Computed values

Calculations on ordered In0.75Ga0.25P0.75As0.25 in #38 (+1% biaxial strain parallel to (001)) with r2SCAN yield a lowest zone-centre optic mode frequency (negative when imaginary) of 54.53 cm⁻¹.